Co1 Si1 Ti1 [P4/nmm], neutral antisite Co on the Si sublattice (Co_Si), 24-atom cell, from the pure elements; hybrid DFT (HSE06) (remark: doubtful: it includes the strain energy of another functional's geometry); formation energy E_f 3.53 eV
C1 Hf2 N1 (110) surface [P4/nmm], 11.4 Å film; mBEEF; mean density of states in a window of roughly ±0.2 eV centred on EF 0.184 states/eV per atom
Al1 Bi1 S2 (11-20) surface [R-3m], 5.2 Å film; mBEEF (remark: doubtful: it includes the strain energy of another functional's geometry); surface energy 0.44 J/m^2
Bi2O2S [Pnnm], (001) surface, 5.7 Å film; hybrid DFT (HSE06); mean NN distance 2.234 Å; film thickness t from the outermost nuclear positions 4.194 Å; separation of the closest pair of atoms 2.076 Å
Cr2 Cu1 Te4 [I4_1/amd], substitutional Fe impurity at the Cu site (Fe_Cu), 1 in 4; r2SCAN+rVV10 (remark: doubtful); mean density of states in a window of roughly ±0.4 eV centred on EF 0.340 states/eV per atom; spin polarization near the Fermi level -1.91 %; total spin moment per cell 27.01 Bohr magnetons
Ni3 Si4 (010) surface [C2/m], 3.6 Å film; AM05; work function 4.64 eV
Ca3 Cu2 Sb4 Zn2 [P-3m1]; DFT (r2SCAN); lattice parameter along the a axis 4.441 Å; unit-cell parameter c 15.65 Å
Co1 Ge1 Ir1 Ti1 (100) surface [I-4m2], 7.7 Å film; DFT-PBEsol; surface energy 2.45 J/m^2